First-principles data

## MoW$_{3}$ [Immm]
r2SCAN results
density of states at the Fermi level: 0.40 per eV per atom

## NbTi$_{3}$B$_{4}$ [Pm]
r2SCAN results
density of states at the Fermi level: 0.42 per eV per atom